DFT results

formula, space group, system, theory, remark, result
β-Si3N4, P63/m, "Se on N's site, 2c (on the threefold axis) N site, charge -1, no free-carrier scattering, 1e20 defects/cm³, 300 K, relaxation-time approximation", HSE06 (partly with r2SCAN force constants) + T-matrix and Boltzmann transport, the same calculation in r2SCAN missed its lab check on dopants that give free carriers; the defect's scattering is probably a little low; may not be converged in the phonon mesh; this method makes the pure crystal's conductivity far too high, upper cutoff frequency for 50% of the cumulative phonon thermal conductivity 2.6 THz; phonon mean free path ℓ at which the normalised accumulated κ is 50% 440 nm
organosilicate glass (SiCOH) with CH2 as a quarter of its bridges (modelled as Si32C16O48H32), -, "reaction Si-C + CH3OH → Si-OCH3 + H-C of one molecule with one Si-C bond, at one 1.86 Å bond picked for a low transition state, with the attacked Si bonded to 3 O and 1 C, and the leaving C to 2 H and 2 Si at angles of 108°, 111° and 114° to the bond, in the product", r2SCAN+rVV10, the glass is a bond-switching model, Bader effective charge of the Si being attacked 3.26 e; Bader charge on the leaving C atom -0.78 e; Bader charge of the oxygen from the molecule -1.39 e; transferred-H Bader charge 0.02 e
tetragonal PbTiO3, No. 99, Nb atom occupying a Pb lattice site, r2SCAN with HSE06 band edges, -, "E_ZPL (hole capture, initial charge +2) 1.78 eV; structural relaxation energy after a defect of charge +2 captures a hole 0.64 eV; average phonon energy for hole capture in charge state +2 69 meV; S (Huang–Rhys, lower bound) for h⁺ capture at q = +2 9.3; classical activation energy for non-radiative capture of a hole by the defect with charge +2 0.51 eV; PL FWHM (300 K, hole capture, initial charge +2) 0.53 eV"
interstitial H near the interface of HfO2 on Ge(001), -, "0.2 Å into the Ge from interface 1, the upper (001) face of Ge against HfO2, bonded to 1 O at charge +1, bonded to 1 O at charge -1", HSE06, one site in one model; its rebonding leaves an atom further out short of a bond, "net spin magnetic moment in charge state 0 1 μ_B; d_min of the H atom (bond to Ge, q = 0) 1.538 Å; IAO atomic charge of H for the defect in charge state 0 -0.07 e; max. Hirshfeld spin per atom (Ge, q = 0) 0.40 μ_B"
atomic fluorine adlayer on the θ-CuAl2(101) surface with Al/Cu termination, -, 1.41 nm² cell, optB88-vdW//rev-vdW-DF2, not checked against measurements; the surface itself rearranges; at best metastable in rev-vdW-DF2; lies above a mixture of thinner and denser layers in rev-vdW-DF2, "integral formation energy per adsorbate at 8.5 nm⁻², referred to gaseous F2 -4.31 eV"
Ru(0001) with a quarter monolayer of atomic oxygen adsorbed at hcp hollows in a (2×2) arrangement, -, "surface Ru atom (bonded to O and 9 Ru, and to N of the adsorbate; 1.0 Å below the adsorbate-free surface's top heavy atom; one of 2 alike) beside intact adsorbed Mo(NtBu)2(NMe2)2, coverage 0.57 per nm²", PBEsol ΔSCF on r2SCAN+rVV10 geometries, "its lab check passed, but had no case like this", BE(Ru 3d5/2) relative to the Fermi edge with single-line experimental calibration 280.13 eV; Ru 3d5/2 relative binding energy (substrate line set to zero) 0.14 eV
h-BN, No. 194, "Al atom occupying a B lattice site next to a Be atom occupying a B lattice site, at the measured lattice, charge +1, spin 1, about C1 symmetry, nucleus: B with 3 N at 1.42 to 1.44 Å, 1.42 Å from the atom with the most spin", HSE06, -, e²qQ/h for ¹¹B 3.84 MHz; EFG asymmetry parameter η 0.11; Voronoi spin population of the atom 0.000 electrons; atomic s spin population ρ_s (PAW sphere) -0.005 electrons; p-projected spin magnetization within the atom's PAW sphere -0.011 electrons
"Si-doped AlP (F-43m, 3.8×10²⁰ cm⁻³, 1.56% of Al sites substituted)", -, "periodic array of neutral dopants, at the undoped r2SCAN lattice", r²SCAN, not checked against measurements, "mean linear strain ε_lin if the fixed-cell constraint were released -0.098 %; ratio of linear lattice strain to dopant concentration, ε/N -2.59 Å³; theoretical shift in band-gap energy when only the dopants' lattice strain is included -0.005 eV"
tungsten carbide (WC), No. 187, "free-standing [2-1-10] nanowire (d = 1.86 nm), 76 atoms per repeat, as W38C38", RPBE on rescaled r2SCAN geometries, not checked against measurements, formation energy per atom relative to the parent bulk crystal at 0 K 0.546 eV/atom; excess energy per unit nominal surface area at 0 K 3.85 J/m2
"Cl-covered RuAl(110) at a coverage of 12.0 Cl atoms/nm², starting from the clean surface", -, 1.00 nm² cell, r2SCAN+rVV10, "a rebuilt layer, which a real surface needn't reach; from a provisional projection; r2SCAN+rVV10's magnetism here may be an artefact", "pre-modification mean ICOHP of the back bonds to Al that survive, at surface Ru that becomes bonded to 2 added Cl -1.88 eV; average Ru-Al back-bond ICOHP after surface modification (unbroken bonds, surface Ru with 2 added Cl) -0.86 eV"
tantalum carbide (TaC), No. 225, "randomly distributed Mo_Ta substitutional defects, 12.0 per 100 lattice sites, or 24% of the Ta sites", r2SCAN on PBEsol geometries, -, "g(E_F), electronic density of states per atom at the Fermi level 0.29 states/(eV atom)"
aqueous oxidation of the Ge-Ge bond of GeH3-GeH3 (a cluster model of germanium) by H2O2 with HF, -, "3 further explicit waters, etchant at 1 mol/L, its parts already together, one-step oxidation", PBE0-D3(BJ)/SMD//B3LYP-D4, "this method missed its lab check; B3LYP-D4 and ωB97M-V disagree, so the saddle may be misplaced; ωB97M-V's barriers for Ge and SiGe are far above those from measured etch rates", "effective activation Gibbs energy at 25 °C (maximum rise above the lowest preceding minimum, reactants included) 145.9 kJ mol⁻¹; log10 k (Eyring, per bond, k in s⁻¹, 25 °C, 1 M preassociated etchant) -12.8"
"1.56 at.% S-substituted Ge (Fd-3m, impurity density 6.8×10²⁰ cm⁻³)", -, "periodic array of neutral dopants, at the undoped r2SCAN lattice, no spin-orbit coupling, conduction band edge taken at L", LAK on r2SCAN geometries, not checked against measurements; its carriers are neither clearly free nor bound, "change in VBM energy due to doping, with the host atom cores as reference -0.109 eV; remaining spectral weight at the top of the valence band 95 %; VBM weight on S 1.7 %; shift of the conduction band minimum on doping, referenced to the host atomic cores -0.132 eV; CBM spectral weight 92 %; sulfur character of the conduction band edge 2.3 %"
HfSiO4, I41/amd, "B on Si's site next to P on Si's site, in its lowest form at each charge", HSEsol, not checked against measurements, "V_rel (q = 0) -8.7 Å³; rate of change of formation energy with (001) in-plane biaxial tensile strain at charge 0 93 meV/%; strain derivative of the defect formation energy for uniaxial stress along [100] (tensile strain positive), charge state 0, minimum over defect orientations 42 meV/%; strain sensitivity of the defect formation energy under [100] uniaxial tensile stress, signed maximum over orientations (q = 0) 46 meV/%"
"monoclinic HfO2(001) after amination, bearing bridging NH2 at 3.8 nm⁻² and bridging OH at 3.8 nm⁻²", -, "band of the bend of OH bonded to two Hf and Mo (the higher in wavenumber of 2 such; one mode per cell) at the reacting site after the step N-H* + MoO2Cl2 → N-MoO2Cl* + HCl, 1.1 nm² cell", GGA-PBEsol, such values missed their lab check in r2SCAN+rVV10; the product may have lower forms, harmonic normal-mode frequency 907 1/cm
"initially bare cubic TaN(100), then modified (added O: 10.4 per nm²)", -, "recoil ejection of O from the surface, kick along the outward normal to the O atom, which has 2 O-Ta bonds to the surface and is outermost, 0.77 nm² cell at 0 K, one trajectory after a recoil of 9.677 eV", r2SCAN molecular dynamics, -, peak retarding force on the recoiling oxygen atom 6.31 eV/Å; upward displacement of the O atom at maximum force 0.80 Å; off-normal flight angle at the point of O escape 33 deg; tangential kinetic energy of the oxygen atom as it breaks free of the surface 0.25 eV; E_k(slab) when the O gets clear of the surface 0.12 eV; Δr_max of the slab atoms as the ejected O comes clear 0.11 Å